Computed values

Compound & System & Theory & Remark & Result \\
\hline
monoclinic HfO2(001) between Ti3AlC(001) electrodes & C on O's site (1.5 Å outside the electrode's outer plane; nearest its centre are C at 0.0 Å, Al at 2.0 Å and Hf at 2.1 Å) in a stack & PBEsol on r2SCAN geometries & atoms' shifts narrowly missed their lab check; one small model of the interface; atoms move off their sites; the stack's own moments are left out & initial-state Ti 2p binding-energy shift caused by the defect (one atom 3.7 Å from the defect's centre) -0.05 eV; initial-state O 1s binding-energy shift caused by the defect (one atom 3.8 Å from the defect's centre, the lower in value of 2 sorts there) -0.06 eV; initial-state O 1s binding-energy shift caused by the defect (one atom 3.8 Å from the defect's centre, the higher in value of 2 sorts there) 0.15 eV; initial-state C 1s binding-energy shift caused by the defect (one atom 4.0 Å from the defect's centre) 0.03 eV \\
orthorhombic Hf0.5Zr0.5O2 between TiN(111) electrodes with 5.6 more O per nm² & interstitial O (1.5 Å into the orthorhombic Hf0.5Zr0.5O2 from the electrode's outer plane that the polarization points away from; nearest its centre are O at 0.0 Å, Ti at 2.0 Å and Zr at 2.2 Å) in a stack & PBEsol on r2SCAN geometries & atoms' shifts narrowly missed their lab check; one small model of the interface; the oxide has a head-to-head domain wall; includes a wider rearrangement of the stack; atoms move off their sites & initial-state Ti 2p binding-energy shift caused by the defect (one atom 2.9 Å from the defect's centre) -0.35 eV; initial-state O 1s binding-energy shift caused by the defect (one atom 3.2 Å from the defect's centre) -0.40 eV; initial-state N 1s binding-energy shift caused by the defect (one atom 3.3 Å from the defect's centre) 0.08 eV; initial-state Ti 2p binding-energy shift caused by the defect (one atom 3.3 Å from the defect's centre) -0.01 eV \\